According to r2SCAN+rVV10//rev-vdW-DF2, the reaction Ru(C2H5)Cp(CO)2* → Ru(cyclo[CCHCHCHCH])(C2H5)(CO)2* + H* on Ru(0001) precovered with 10.1 O per nm² (A = 1.59 nm²) (remark: the same calculation in rev-vdW-DF2 missed its lab check on clean surfaces' barriers; any barrier to entering the layer is left out) has a transition-state energy relative to the gas-phase reactant of -0.28 eV. According to RPBE//rev-vdW-DF2, the loss of one H atom from adsorbed CH3CH2OH to the Mo(110) surface, leaving CH3CHOH* and H*, at a fluorine precoverage of 10.7 atoms per nm² (A = 1.12 nm²) (remark: the layer has a lower arrangement that the search missed; the barrier may be too high, as the path starts above the reactants' lowest state; the layer rearranges into a higher form than its reference, and a lower one may exist; any barrier to entering the layer is left out) has a transition-state energy relative to the gas-phase reactant of 1.12 eV.